Mg2GeSe4 (space group C2, no. 5) was studied in optB88-vdW, where its volume per atom equals 27.0 Å3/atom. The (100) face of ordered PtGe0.5Si0.5 (space group Pmma, no. 51) (4.9 Å slab) was studied in PET-OMat-S (machine-learned potential), where its surface energy σ equals 0.50 J/m2. Within vdW-DF2, the (110) face of CsCl-type NiMn (10.1 Å slab) is found to have a net magnetization of 2.16 Bohr magnetons per atom. Within RPBE, the (11-20) face of rhombohedral Bi (space group R-3m, no. 166) (11.4 Å slab) is found to have a WF of 4.10 eV. As measured, Bi (R-3m) has a work function of 4.31 eV (298 K, photoelectric). The (010) surface of Ta2O5 (space group Cmmm) (6.6 Å film) was studied in LAK, where its E_vac − E_VBM equals 5.94 eV. Within WC, the (11-20) surface of MoP (space group P-6m2) (9.6 Å film) is found to have a density of states within about 0.2 eV of the Fermi energy of 0.884 states/eV per atom. Mn3MgC (space group Pm-3m) was studied in PBEsol (remark: doubtful), where its θD from elastic constants equals 512.0 K. Within PBE, Ta2WMo2 (space group C2/m, no. 12) is found to have a lattice parameter a of 13.21 Å, a unit cell dimension b of 4.526 Å, a c-axis length of 2.816 Å, a mass per unit volume of 14.70 g/cm^3, a ⟨dNN⟩ of 2.759 Å and a β angle of the conventional unit cell of 98.21 °. The (110) face of MnNi2 (space group I4/mmm, no. 139) (3.7 Å slab) was studied in PBE, where its ⟨dNN⟩ equals 2.401 Å, its film thickness t from the outermost nuclear positions equals 2.145 Å and its shortest interatomic distance d_min equals 2.347 Å. Within PET-OMAD-S (machine-learned potential), a tin-on-phosphorus substitution (Sn_P) in InP (space group Imm2, no. 44) ((110)-oriented, in-plane biaxial strain of -1.2%, 1 of 16 sites doped) is found to have a substitution energy E_sub of 1.57 eV. Within PBEsol+U, a neutral vacant manganese site (Vac_Mn) in MnSe (space group R-3m, no. 166) (28 atoms/cell) (remark: doubtful: the moment doesn't fit the electron count, so bands are partly filled on this k-mesh) is found to have a total spin magnetic moment of the cell of 3.718 μ_B and a largest on-site spin moment of 4.495 μ_B. The (001) face of Na3HF2 (space group C2/m, no. 12) (12.7 Å slab) was studied in LDA, where its E_vac − E_VBM equals 4.67 eV.